Computed values

Crystal & Space group & Case & Method & Volume in LDA [Å³ per atom] & Formation energy in LDA [eV per atom] & Largest moment on an atom in LDA [μB] \\
\hline
FeCoAs & P$\bar{6}$2m & compare: mixture & LDA & 11.50 & -0.156 & 1.89 \\
pentavanadium octasulfide (V$_5$S$_8$) & C2/m & compare: elements & LDA & 14.94 & -1.097 & 1.01 \\